PBEsol on rescaled r2SCAN geometries gives the Al_Cu + N_i defect complex in Cu [Fm-3m, cubic] (108-site cell, d_pair = 3.23 Å, 3 host neighbors in common, CN(N–Cu) = 6) (remark: not checked against measurements) a binding energy (positive for attraction) of -0.055 eV.